formula  symmetry  theory  remark  enthalpy of mixing ΔH_mix from the R3 end members Ga7As4Sb3 and Ga7P4Sb3 [meV atom⁻¹]
Ga7AsP3Sb3  R3  PBEsol  doubtful: it includes the strain energy of another functional's geometry  1.054